Computed values

Compound, Case, Theory, Remark, "Log10 of the net rate per site in s⁻¹, ignoring competing reactions (250 °C)", "Log10 of the net rate per site in s⁻¹, ignoring competing reactions (400 °C)", "Log10 of the net rate per site in s⁻¹, ignoring competing reactions (550 °C)"
amorphous SiO2 with 4.1×10¹⁴ OH/cm², "reaction O-[C3H9Si]* + MoO2Cl2 → O-MoOCl2(O[C3H9Si])* at a full inhibitor layer of (dimethylamino)trimethylsilane (bound by SiMe3(NMe2) + H* → SiC3H9* + C2H7N; 2.8 per nm²), 10 Pa gas pressure, 1.45 nm² cell", transition-state theory on ωB97M-V//r²SCAN+rVV10, "not checked against measurements; an unconfirmed saddle; one patch of a glass that a learned potential made; the product can fall back, so it assumes a further step that takes 1 s; the slab has a lower form; with estimated vibrations", -11.6, -12.0, -12.4